| compound | space group | system | theory | remark | isotropic component of the ¹⁷⁷Hf hyperfine tensor [MHz] | dipolar ¹⁷⁷Hf hyperfine coupling constant T (A∥ = a_iso + 2T) [MHz] |
|---|---|---|---|---|---|---|
| o-hafnium dioxide | Pca2_1, orthorhombic | complex formed by substitutional titanium on the hafnium site and hydrogen at an interstitial site (Ti_Hf–H_i), charge 0, spin 1/2, about C1 symmetry, nucleus: Hf with 7 O at 2.03 to 2.23 Å, 3.89 Å from the atom with the most spin | PBEsol on HSE06 geometries | hardly checked against measurements for such a metal; the electron may be partly the host's own; the isotropic part lacks core polarization | 6.57 | 0.41 |
| ordered Hf0.5Zr0.5O2 | Pc, monoclinic | complex formed by substitutional tungsten on the hafnium site and hydrogen at an interstitial site (W_Hf–H_i), polar orthorhombic phase, Hf and Zr in alternate (001) planes, charge -2, spin 1/2, about C1 symmetry, nucleus: Hf with 7 O at 2.03 to 2.31 Å, 3.83 Å from the atom with the most spin | DFT-HSE06 | hardly checked against measurements for such a metal; the isotropic part lacks core polarization | 2.75 | 0.13 |
| HfSiO4 | I41/amd | Al on Si's site next to La on Hf's site, charge -1, spin 1/2, about C1 symmetry, nucleus: Hf with 8 O at 2.05 to 2.30 Å, 2.05 Å from the atom with the most spin | PBEsol on HSE06 geometries | the isotropic part lacks core polarization | -13.7 | -0.02 |